Computed values

Calculations on B_i migration in monoclinic hafnia (path: the lowest for long-range travel along one line, charge +3) with DFT (r2SCAN) (remark: a rival form or path lies close; not checked against measurements) yield a migration volume (positive if pressure raises the barrier) of -6.5 Å^3, a dE_m/dε for in-plane biaxial strain, (001) plane (ε > 0 in tension) of -102 meV/% and a strain coefficient of the migration energy under uniaxial tension along [100] of 45 meV/%.
Calculations on Al migration by the vacancy mechanism in fcc Ir (Fm-3m) (path: the lowest for long-range travel, on Ir's site, paired with a vacancy of Ir) with DFT (r2SCAN) (remark: the same calculation in PBEsol missed its lab check) yield a migration volume (positive if pressure raises the barrier) of 2.4 Å^3, a dE_m/dε for in-plane biaxial strain, (111) plane (ε > 0 in tension, min. over orientations) of -156 meV/%, a strain derivative of the migration barrier for biaxial strain in the (111) plane (tensile positive), maximum over orientations of -56 meV/%, a (∂Em/∂ε)_min over orientations, uniaxial stress along [100], tension positive of -143 meV/% and a max. dE_m/dε over orientations (uniaxial stress ∥ [100], tensile ε > 0) of 34 meV/%.
With DFT (PBEsol), we obtain for Zn_i migration in cubic diamond (carbon) (path: the lowest for long-range travel, charge +2) (remark: the same calculation in r2SCAN missed its lab check) a migration volume (positive if pressure raises the barrier) of 1.3 Å^3, a dE_m/dε for in-plane biaxial strain, (001) plane (ε > 0 in tension) of -64 meV/%, a (∂Em/∂ε)_min over orientations, uniaxial stress along [110], tension positive of -140 meV/% and a max. dE_m/dε over orientations (uniaxial stress ∥ [110], tensile ε > 0) of 77 meV/%.
With hybrid DFT (HSE06), we obtain for Ge_i migration in 4H-silicon carbide (path: the lowest for long-range travel within one plane, charge 0) (remark: a rival form or path lies close; not checked against measurements) a migration volume (positive if pressure raises the barrier) of -3.8 Å^3, a dE_m/dε for in-plane biaxial strain, (001) plane (ε > 0 in tension) of 129 meV/%, a (∂Em/∂ε)_min over orientations, uniaxial stress along [100], tension positive of -76 meV/% and a max. dE_m/dε over orientations (uniaxial stress ∥ [100], tensile ε > 0) of 209 meV/%.
With DFT (PBEsol), we obtain for B migration by the interstitial mechanism in Mo (Im-3m) (path: the lowest for long-range travel) (remark: this method missed its lab check) a migration volume (positive if pressure raises the barrier) of 0.5 Å^3, a dE_m/dε for in-plane biaxial strain, (110) plane (ε > 0 in tension, min. over orientations) of -64 meV/%, a strain derivative of the migration barrier for biaxial strain in the (110) plane (tensile positive), maximum over orientations of 100 meV/%, a (∂Em/∂ε)_min over orientations, uniaxial stress along [100], tension positive of -76 meV/% and a max. dE_m/dε over orientations (uniaxial stress ∥ [100], tensile ε > 0) of 140 meV/%.
With hybrid DFT (HSE06), we obtain for C migration by the interstitial mechanism in HfZrO4 (Pc) (an ordered alloy, path: the lowest for long-range travel along one line, charge -2) (remark: a rival form or path lies close; not checked against measurements) a migration volume (positive if pressure raises the barrier) of -2.5 Å^3, a dE_m/dε for in-plane biaxial strain, (001) plane (ε > 0 in tension) of -24 meV/% and a strain coefficient of the migration energy under uniaxial tension along [100] of -18 meV/%.
With DFT (r2SCAN), we obtain for diffusion of O-site F via O vacancies in sapphire (aluminum oxide) (path: the lowest for long-range travel, charge +3) (remark: the pair may not be bound; a rival form or path lies close; not checked against measurements) a migration volume (positive if pressure raises the barrier) of 2.0 Å^3, a dE_m/dε for in-plane biaxial strain, (001) plane (ε > 0 in tension) of -81 meV/%, a (∂Em/∂ε)_min over orientations, uniaxial stress along [100], tension positive of -65 meV/% and a max. dE_m/dε over orientations (uniaxial stress ∥ [100], tensile ε > 0) of 12 meV/%.
With DFT (r2SCAN), we obtain for diffusion of Si-site Te via Si vacancies in silicon (path: the lowest for long-range travel, charge 0) (remark: a change of spin could lower the barrier; this method missed its lab check) a migration volume (positive if pressure raises the barrier) of -9.3 Å^3, a dE_m/dε for in-plane biaxial strain, (001) plane (ε > 0 in tension, min. over orientations) of 54 meV/%, a strain derivative of the migration barrier for biaxial strain in the (001) plane (tensile positive), maximum over orientations of 80 meV/%, a (∂Em/∂ε)_min over orientations, uniaxial stress along [110], tension positive of -26 meV/% and a max. dE_m/dε over orientations (uniaxial stress ∥ [110], tensile ε > 0) of 93 meV/%.
With DFT (r2SCAN), we obtain for diffusion of Zn-site Ti via Zn vacancies in zinc(II) oxide (path: the lowest for long-range travel within one plane, charge 0) (remark: a rival form or path lies close; not checked against measurements) a migration volume (positive if pressure raises the barrier) of -9.0 Å^3, a dE_m/dε for in-plane biaxial strain, (001) plane (ε > 0 in tension) of 162 meV/%, a (∂Em/∂ε)_min over orientations, uniaxial stress along [100], tension positive of -15 meV/% and a max. dE_m/dε over orientations (uniaxial stress ∥ [100], tensile ε > 0) of 112 meV/%.
Calculations on C migration by the interstitial mechanism in C54 TiSi2 (Fddd) (path: the lowest for long-range travel along one line) with DFT (r2SCAN) (remark: a rival form or path lies close; not checked against measurements) yield a migration volume (positive if pressure raises the barrier) of 6.5 Å^3, a dE_m/dε for in-plane biaxial strain, (001) plane (ε > 0 in tension) of -269 meV/% and a strain coefficient of the migration energy under uniaxial tension along [100] of -80 meV/%.
With DFT (r2SCAN), we obtain for Ge migration by the interstitial mechanism in β-Ga2O3 (C2/m) (path: the lowest for long-range travel along one line, charge +2) (remark: a rival form or path lies close; not checked against measurements) a migration volume (positive if pressure raises the barrier) of -2.2 Å^3, a dE_m/dε for in-plane biaxial strain, (001) plane (ε > 0 in tension) of 92 meV/% and a strain coefficient of the migration energy under uniaxial tension along [100] of -1 meV/%.
With hybrid DFT (HSE06), we obtain for As migration by the interstitial mechanism in cubic Y2O3 (Ia-3) (path: the lowest for long-range travel, charge -1) (remark: a rival form or path lies close; not checked against measurements) a migration volume (positive if pressure raises the barrier) of -0.9 Å^3, a dE_m/dε for in-plane biaxial strain, (001) plane (ε > 0 in tension, min. over orientations) of -107 meV/%, a strain derivative of the migration barrier for biaxial strain in the (001) plane (tensile positive), maximum over orientations of 70 meV/%, a (∂Em/∂ε)_min over orientations, uniaxial stress along [110], tension positive of -85 meV/% and a max. dE_m/dε over orientations (uniaxial stress ∥ [110], tensile ε > 0) of 86 meV/%.
With DFT (PBEsol), we obtain for Ru_i migration in monoclinic zirconium dioxide (P2_1/c) (path: the lowest for long-range travel along one line, charge +4) (remark: a rival form or path lies close; not checked against measurements) a migration volume (positive if pressure raises the barrier) of 5.6 Å^3.
Calculations on diffusion of N-site O via N vacancies in titanium mononitride (path: the lowest for long-range travel) with DFT (r2SCAN) (remark: a rival form or path lies close; not checked against measurements) yield a migration volume (positive if pressure raises the barrier) of 6.0 Å^3, a dE_m/dε for in-plane biaxial strain, (001) plane (ε > 0 in tension, min. over orientations) of -238 meV/%, a strain derivative of the migration barrier for biaxial strain in the (001) plane (tensile positive), maximum over orientations of -123 meV/%, a (∂Em/∂ε)_min over orientations, uniaxial stress along [100], tension positive of -113 meV/% and a max. dE_m/dε over orientations (uniaxial stress ∥ [100], tensile ε > 0) of -18 meV/%.
Calculations on Sn migration by the vacancy mechanism in W (Im-3m) (path: the lowest for long-range travel, on W's site, paired with a vacancy of W) with DFT (PBEsol) (remark: this method missed its lab check) yield a migration volume (positive if pressure raises the barrier) of 0.7 Å^3, a dE_m/dε for in-plane biaxial strain, (110) plane (ε > 0 in tension, min. over orientations) of -84 meV/%, a strain derivative of the migration barrier for biaxial strain in the (110) plane (tensile positive), maximum over orientations of 75 meV/%, a (∂Em/∂ε)_min over orientations, uniaxial stress along [100], tension positive of -15 meV/% and a max. dE_m/dε over orientations (uniaxial stress ∥ [100], tensile ε > 0) of 11 meV/%.